DFT results

Mg₃FeF₈ [Cmmm, #65], neutral fluorine vacancy (site 3 of 3), calculated in a cell of 24 atoms / GGA-PBEsol / average displacement of first-nearest-neighbor atoms away from the defect site: -0.047 angstrom / greatest distance moved by any host atom: 0.289 angstrom
AlAg₃ [Pm3̄m, #221], neutral silver vacancy, calculated in a cell of 32 atoms / GGA-PBE / average displacement of first-nearest-neighbor atoms away from the defect site: -0.055 angstrom / greatest distance moved by any host atom: 0.081 angstrom
HfZrSi₂O₈ [I4̄m2, #119], neutral oxygen vacancy (site 1 of 2), calculated in a cell of 36 atoms / GGA-PBE / average displacement of first-nearest-neighbor atoms away from the defect site: -0.210 angstrom / greatest distance moved by any host atom: 0.217 angstrom
ScGa₃O₆ [R3, #146], neutral gallium on the scandium site, calculated in a cell of 40 atoms / GGA-PBE / average displacement of first-nearest-neighbor atoms away from the defect site: -0.067 angstrom / greatest distance moved by any host atom: 0.093 angstrom
Ga₂AlAs₂Sb [Imm2, #44], neutral gallium vacancy (next to 4 As), calculated in a cell of 30 atoms / GGA-PBE / average displacement of first-nearest-neighbor atoms away from the defect site: -0.182 angstrom / greatest distance moved by any host atom: 0.200 angstrom
Cd₂SeTe [P2, #3], neutral selenium vacancy (site 2 of 2), calculated in a cell of 24 atoms / r²SCAN / average displacement of first-nearest-neighbor atoms away from the defect site: -0.250 angstrom / greatest distance moved by any host atom: 0.859 angstrom
Mg₂HgZn₂Te₅ [Cm, #8], neutral magnesium on the tellurium site (site 1 of 5), calculated in a cell of 30 atoms / GGA-PBE / average displacement of first-nearest-neighbor atoms away from the defect site: -0.019 angstrom / greatest distance moved by any host atom: 1.886 angstrom
TaMoS2Se2 [P3m1], neutral Mo-on-Ta antisite, under -1.5% of biaxial strain in the (0001) plane, 24-atom cell / PBE+D3(BJ) / average displacement of first-nearest-neighbor atoms away from the defect site: -0.028 angstrom / greatest distance moved by any host atom: 0.031 angstrom
Cs2Rb2Cl3Br [Pmm2], neutral Cl vacancy (next to 2 Br, 4 Cl, 4 Cs and 4 Rb), under +0.8% of biaxial strain in the (100) plane ({110} on the underlying tetragonal axes), 32-atom cell / GGA-PBE / average displacement of first-nearest-neighbor atoms away from the defect site: 0.019 angstrom / greatest distance moved by any host atom: 0.053 angstrom
ZnCr2O4 [I41/amd], neutral Cr vacancy, 28-atom cell / r²SCAN / average displacement of first-nearest-neighbor atoms away from the defect site: 0.170 angstrom / greatest distance moved by any host atom: 0.235 angstrom
SnSi₇ [P4̄3m, #215], neutral tin vacancy, calculated in a cell of 32 atoms / GGA-PBE / average displacement of first-nearest-neighbor atoms away from the defect site: -0.264 angstrom / greatest distance moved by any host atom: 0.264 angstrom
In₆PAs₅ [P3m1, #156], neutral indium vacancy (site 1 of 6), calculated in a cell of 36 atoms / GGA-PBEsol / average displacement of first-nearest-neighbor atoms away from the defect site: -0.231 angstrom / greatest distance moved by any host atom: 0.556 angstrom